First-principles data

1. ordered MnGa0.5Al0.5Pb (P4mm, #99): WC (remark: doubtful: the result may owe much to the strain of another method's geometry) DOS within ~0.2 eV of EF 0.710 states/eV per atom, spin polarisation near the Fermi level -29.33 %, maximum local spin moment 3.052 μB